First-principles data

a Σ17(223) grain boundary in Cu with S for its roomy atom and its tight atom taken out was studied in PET-MAD (a learned potential), where its segregation energy per point defect equals -0.472 eV and its volume expansion per unit boundary area equals 0.927 angstrom. Within PET-MAD (a learned potential), the Cu Σ11(113) grain boundary with C at interstitial sites 1 and 3 (2-fold supercell) is found to have a segregation energy per point defect of -0.657 eV, a grain boundary energy of -0.647 J m⁻² and a volume expansion per unit boundary area of 0.781 angstrom.